DFT results

- MoAs2 [C2/m], (100) surface, 7.9 Å film: r2SCAN meta-GGA vacuum work function 4.61 eV
- CuSn4 [Ccce], (010) surface, 6.0 Å film: r2SCAN meta-GGA vacuum work function 3.91 eV
- ScAu2In, slab cut parallel to the (110) plane, thickness of about 7 Å, with substitution of the outermost Au by Pd: r2SCAN meta-GGA vacuum work function 4.00 eV
- NiB [Cmcm], (001) surface, 7.4 Å film: DFT (PBE) vacuum work function 5.06 eV
- 1T-titanium(IV) selenide, two-dimensional structure, layer number N = 1: DFT-LDA vacuum work function 5.58 eV
- RuCoAl2 [P4/mmm], (110) surface, 6.2 Å film: r2SCAN meta-GGA vacuum work function 4.83 eV
- Ni3Fe, slab cut parallel to the (111) plane, thickness of about 10 Å, with substitution of the outermost Ni by Pd: DFT (PBE) vacuum work function 5.05 eV
- YCu2 [Imma], (100) surface, 6.4 Å film: DFT (PBEsol) vacuum work function 3.74 eV